Simulation summary

amorphous-phase GeSe, reaction Ge-Se + H2 → Ge-H + H-Se of one molecule with one Ge-Se bond, at one 2.4 Å bond picked as typical, with the attacked Ge bonded to 2 Se and 2 Ge, and the leaving Se to 2 Ge at an angle of 96° to the bond, with the molecule beside it, before it reacts by r2SCAN+rVV10 (remark: a learned potential made the glass) → Bader charge of the attacked Ge 0.44 e, Bader charge of the leaving Se -0.52 e, Bader charge of the molecule's attacking H -0.01 e, Bader charge of the transferred H -0.03 e